Computed values

Q: What does r²SCAN on an unrelaxed geometry taken from a crystal give for gaseous Co(C17H23)2 (C17H23 has SMILES CC(C)(C)c1c[c-](C(C)(C)C)c2ccccc12) (of the crystal in space group P21/c, Z = 4 (primitive cell))?
A: The E(S = 3/2) − E(S = 1/2) is 41 kJ mol⁻¹ and the E(S = 5/2) − E(S = 1/2) is 357 kJ mol⁻¹.